{"formula": "Bi4AsTe4Cl", "sg": "C2/m", "case": "sheet, 1 layer", "xc": "PBE+D3(BJ)", "mean distance to the nearest neighbour [Å]": 3.023, "height between the outermost atoms [Å]": 7.304, "lattice constant a [Å]": 4.266, "lattice constant b [Å]": 7.398}
{"formula": "Fe3C", "case": "(100) film, about 8 Å thick, with Ru for the outermost Fe", "xc": "DFT-PBE", "mean distance to the nearest neighbour [Å]": 1.962, "height between the outermost atoms [Å]": 6.890, "distance from a replaced site to the nearest atom of the rest of the film [Å]": 1.995}
{"formula": "HfNbAl6", "sg": "C2/m", "case": "(010) surface, 7.8 Å film", "xc": "DFT-PBE", "mean distance to the nearest neighbour [Å]": 2.691, "distance between the film's outermost nuclei [Å]": 6.028, "shortest distance between two atoms [Å]": 2.650}
{"formula": "orthorhombic TiIrSi2 (100)", "sg": "Pmn21", "case": "film 3.9 angstroms in thickness", "xc": "DFT-PBE", "mean distance to the nearest neighbour [Å]": 2.461, "distance between the film's outermost nuclei [Å]": 2.314, "shortest distance between two atoms [Å]": 2.424}
{"formula": "cubic Ti3Ag (111)", "sg": "Pm-3m", "case": "film 11.7 angstroms in thickness", "xc": "DFT-PBEsol", "mean distance to the nearest neighbour [Å]": 2.803, "distance between the film's outermost nuclei [Å]": 9.320, "shortest distance between two atoms [Å]": 2.784}
{"formula": "monoclinic ZrO2 (010)", "case": "film 7.8 angstroms in thickness", "xc": "DFT (LDA)", "mean distance to the nearest neighbour [Å]": 2.004, "distance between the film's outermost nuclei [Å]": 6.788, "shortest distance between two atoms [Å]": 1.910}
{"formula": "cubic Ti2C (001)", "case": "film 8.6 angstroms in thickness", "xc": "DFT-PBEsol", "mean distance to the nearest neighbour [Å]": 2.068, "distance between the film's outermost nuclei [Å]": 6.548, "shortest distance between two atoms [Å]": 2.058}
{"formula": "Si3C", "sg": "Pmn21", "case": "(100) surface, 5.0 Å film", "xc": "DFT-PBEsol", "mean distance to the nearest neighbour [Å]": 1.820, "distance between the film's outermost nuclei [Å]": 3.333, "shortest distance between two atoms [Å]": 1.782}